DFT results

According to GGA-PBEsol, FeCd2Al3Ga3 [P-62m] has a net magnetic moment of 0.05 μB/atom.